{"formula": "[Pb(CH₂N₅)₂(H₂O)₃] dissolved in water", "case": "roughly square pyramidal, singlet, ligand bound by 2 ring N; ligand, in any protonation state: 5-aminotetrazolate", "xc": "B3LYP-D4/C-PCM with no outer waters", "internuclear distance between the most positively charged H and the O bonded to it [Å]": 0.970, "zero-point energy correction [kJ/mol]": 472.8, "number of atoms directly bonded to the lead atom": 5}
{"formula": "OH-terminated α-Al₂O₃(0001) with a bridging-OH coverage of 15.3 per nm²", "case": "reaction O-AlMe(OiPr)* + O3 → O-AlMe(OCMe2-OOOH)* (oxidant's insertion; following O-H* + AlMe2(OiPr) → O-AlMe(OiPr)* + CH4; the grafted Al is bonded to one O and one OH of the surface), cell cross-section 1.37 nm² parallel to the surface", "xc": "rev-vdW-DF2//r2SCAN+rVV10", "remark": "not checked against measurements; a barrierless path may exist; a higher saddle may lie on the way; a lower path may exist; a spin crossing wasn't calculated; one determinant describes ozone poorly", "energy of the transition state above the separated reactants [eV]": -0.46, "ΔE‡_rev [eV]": 1.78}
{"formula": "zinc-blende GaAs", "case": "interstitial H atom complexed with a Mg atom occupying a Ga lattice site, charge 0, Cs symmetry, atom: the defect's H, with 1 As and 1 Mg as neighbours", "xc": "DFT-r2SCAN", "remark": "the cell may be too small", "largest principal self-force constant with all other atoms frozen [eV/Å²]": 18.7, "self-force constant along the middle principal axis with the rest of the lattice frozen [eV/Å²]": 1.30, "smallest eigenvalue of the on-site force-constant matrix with all other atoms held fixed [eV/Å²]": 0.45, "harmonic zero-point energy difference (H minus D) [meV]": 57}
{"formula": "amorphous In-Zn oxide (In:Zn = 5:1)", "case": "In atom (bonded to 6 O; 3.45 Å from the defect) at interstitial H (charge +1; as a hydroxyl; nearest metals In at 2.6 Å, In at 2.7 Å, In at 2.8 Å, In at 2.9 Å and In at 3.1 Å)", "xc": "LAK on r2SCAN geometries", "remark": "such values missed their lab check, which had only other elements; a learned potential made the glass", "¹¹⁵In NQCC (C_Q) [MHz]": 102}
{"formula": "diamond(111) with one H on each top C atom", "case": "etch step (*C)2CH2 → the surface without it + CH2(g) (CH2 leaving; once the site has reacted with 1 H2), computational cell spanning 0.88 nm² in the surface plane", "xc": "HSE06-D3(BJ)//r2SCAN+rVV10", "remark": "r2SCAN+rVV10 missed its lab check on desorption; the path was followed in a higher electronic state", "desorption energy E_des of the volatile product [eV]": 0.16}
{"formula": "amorphous SrTiO₃ network", "case": "reaction Ti-O + HF → Ti-F + H-O of one molecule with one Ti-O bond, Ti–O scission at a site chosen as representative, 1.8 Å bond, target Ti bound to 4 O, leaving-group O shared by 1 Ti and 3 Sr at 109°, 114° and 124° to the cleaved bond", "xc": "PBE0-D3(BJ) on r2SCAN+rVV10 geometries", "remark": "a learned potential made the glass", "computed HOMO–LUMO gap at Γ of the initial molecule-free cell [eV]": 5.25}
{"formula": "reaction Ru(C2H5)Cp(CO)2* → RuCp(CO)2* + C2H5* on Ru(10-15) precovered with 8.9 NH per nm²", "case": "1.69 nm² of surface per periodic cell", "xc": "RPBE//rev-vdW-DF2", "apparent activation barrier, referenced to the gas-phase reactant [eV]": 3.12}
{"formula": "Y interstitial in a-SiBCN with 8% H", "case": "total cell charge +1, mean over cells of the lowest-energy site", "xc": "DFT-r2SCAN", "remark": "this method missed its lab check; the glass is a bond-switching model; the guest binds to a flaw of the glass in some cells", "d_NN of Y [Å]": 2.26}
{"formula": "C-type Y₂O₃", "case": "Si atom occupying an Y lattice site, charge 0, spin 1/2, on the Y site with 6 O at a mean 2.28 Å, about C1 symmetry, nucleus: O with 4 Y at 2.21 to 2.30 Å, 4.17 Å from the atom with the most spin", "xc": "PBEsol on HSE06 geometries", "remark": "this charge is never the stable one", "isotropic part of the ¹⁷O hyperfine tensor [MHz]": -12.4, "¹⁷O dipolar hyperfine coupling T (A∥ = a_iso + 2T) [MHz]": -1.96, "Voronoi spin population of the atom [electrons]": 0.051}
{"formula": "SrF₂", "sg": "Fm3̄m, #225", "case": "fluorite lattice, pulled along [111], free to deform laterally and in shear", "xc": "DFT-r2SCAN", "lateral strain in the [11̄0] direction at 1% elongation [%]": -0.3, "lateral strain in the [11̄0] direction at 2.5% elongation [%]": -0.7, "lateral strain in the [11̄0] direction at 5% elongation [%]": -1.4, "lateral strain in the [11̄0] direction at 7.5% elongation [%]": -2.0, "lateral strain in the [11̄0] direction at 10% elongation [%]": -2.6, "lateral strain in the [11̄0] direction at 12.5% elongation [%]": -3.0}
{"formula": "clean (111) surface of iridium", "case": "C atom (in C8H20N2Si; bonded to 3 H and C; one of 6 alike) of reacted SiH2(NHtBu)2 (split into C8H20N2Si (on Ir) and 2 × H (on Ir)), coverage = 0.63/nm2", "xc": "PBEsol ΔSCF on r2SCAN+rVV10 geometries", "remark": "its lab check passed, but had no case like this; other products may be lower; the hole is probably overscreened in this small cell; a charge-transfer final state, so the main line may lie higher", "binding energy of the C 1s photoemission line (zero at the Fermi level, calibrated using one measured line) [eV]": 284.70}
{"formula": "Ti_Se in free-standing monolayer InSe", "xc": "rev-vdW-DF2", "favoured charge state q for E_F in the middle of the gap [e]": 0.00}
{"formula": "HCOO* on C₆H₆-precovered Mo(321), 1.2 C₆H₆ nm⁻²", "case": "1.67 nm² of surface per periodic cell", "xc": "optB88-vdW//rev-vdW-DF2", "remark": "the same calculation in rev-vdW-DF2 missed its lab check on clean surfaces", "formation energy w.r.t. H₂O(g) + CH₄(g) + H₂(g) [eV]": -0.67}
{"formula": "cubic BAs", "sg": "F-43m", "case": "interstitial Zn, in the lowest form on its migration path", "xc": "DFT-PBEsol", "remark": "not checked against measurements", "defect relaxation volume in charge state +2 at E_F = E_VBM [Å3]": 16.1, "relaxation volume for q = +2, E_F at the CBM [Å3]": 13.9}
{"formula": "an intermediate of the gas-phase addition Nb((CH3)3CN)(N(CH3)2)3 + BCl3 → Nb(BCl2NC(CH3)3)(N(CH3)2)3Cl", "case": "singlet, with both the old and the new bonds", "xc": "ωB97X-D3(BJ)", "S − ΣS(free reactants) at 298 K, 1 bar [J/(mol K)]": -204.6, "q_Hirshfeld (first reactant fragment) [e]": 0.33}
{"formula": "fluorine loss from adsorbed MoF₅ (MoF₅* → MoF₄* + F*) on the Mo/Si-terminated (110) slab of tetragonal MoSi₂", "xc": "rev-vdW-DF2", "remark": "it probably has a faster way to split", "Mo-F bond length in the transition state (breaking bond) [Å]": 2.90, "ν_imag of the transition state (magnitude, slab frozen) [cm^-1]": 114, "Bader charge on the adsorbate in the transition state (net) [e]": -1.46, "ΔZPE‡ (forward) [eV]": -0.03}
{"formula": "TaB2", "sg": "P6/mmm", "case": "added Au atom, having taken the site of one B, which it pushed off", "xc": "DFT-r2SCAN", "magnetic moment on the Au atom [Bohr magnetons]": 0, "V_rel [Å3]": 28.8, "minimum Au-B distance [Å]": 2.04, "minimum Au-Ta distance [Å]": 2.62}
{"formula": "Ni(CO)₄* → Ni(CO)₃* + CO* on Si/NiSi₂(111) (Si-terminated substrate, 15.6 added Si/nm²)", "case": "1.15 nm² of surface per periodic cell", "xc": "r2SCAN+rVV10//rev-vdW-DF2", "remark": "the same calculation in rev-vdW-DF2 missed its lab check on clean surfaces' barriers; it binds differently on the clean surface", "change in transition-state energy from the clean surface, with both energies relative to the gas [eV]": 0.32}
{"formula": "wurtzite AlN", "case": "O atom occupying a N lattice site complexed with a Mg atom occupying an Al lattice site, charge +1, spin 1/2, about Cs symmetry, nucleus: Al with 4 N at 1.89 Å, 2.89 Å from the atom with the most spin", "xc": "DFT-HSE06", "e²qQ/h of ²⁷Al [MHz]": 0.94, "quadrupole asymmetry parameter": 0.53, "Voronoi spin population of the atom [electrons]": -0.005, "integrated s spin density inside the atomic PAW sphere [electrons]": 0.001, "p contribution to the site's PAW-sphere spin magnetisation [electrons]": -0.001, "d-projected spin magnetization within the atom's PAW sphere [electrons]": -0.001}
{"formula": "α-quartz SiO2(10-10) with 7.6 vicinal silanols per nm²", "case": "ordered monolayer of the silanetriol C12H28O3Si (O-H* + R-Si(OH)3 → O-Si(OH)2R* + H2O, R = dodecyl), 3.82 molecules per nm², 1 per cell", "xc": "r2SCAN+rVV10 on rev-vdW-DF2 geometries", "remark": "not checked against measurements; the silanes aren't cross-linked", "reaction energy per molecule relative to the uncoated surface and gas-phase molecules (negative = favorable) [eV]": -1.61}
{"formula": "strontium interstitial in amorphous Si₂N₂O", "case": "total cell charge 0, mean over cells of the lowest-energy site", "xc": "DFT-r2SCAN", "remark": "this method missed its lab check; a learned potential made the glass; the guest binds to a flaw of the glass in some cells", "d_NN of Sr [Å]": 2.39}
{"formula": "gaseous Ir(SiH3)2Cl3", "xc": "ωB97X-D3(BJ)", "remark": "a species has a lower, rearranged form", "electric dipole magnitude [D]": 1.92}
{"formula": "Ga-Zn-O in the amorphous phase (Ga:Zn at. ratio 2:1)", "case": "O atom (bonded to 3 Ga; 3.51 Å from the defect) at an O vacancy (charge 0; the missing O was bonded to 3 Ga; nearest metals Ga at 1.4 Å, Ga at 2.2 Å, Ga at 2.8 Å, Zn at 3.3 Å and Ga at 3.3 Å)", "xc": "HSE06 on r2SCAN geometries", "remark": "such values missed their lab check; a learned potential made the glass", "¹⁷O quadrupolar coupling constant C_Q [MHz]": 6.27}
{"formula": "isolated P adatom on clean β-Mo₂N(001)", "xc": "r2SCAN+rVV10", "remark": "not checked against measurements; the slab's magnetism may be an artefact", "adsorption energy relative to the free atom (negative = bound) [eV]": -5.884}